formula & space group & functional & wavelength of the dip in reflectivity [nm] & reflectance at the dip [%] \\
\hline
La$_{2}$Ni$_{3}$AgAs$_{4}$ & P$\bar{4}$m2 & r²SCAN & 400 & 40 \\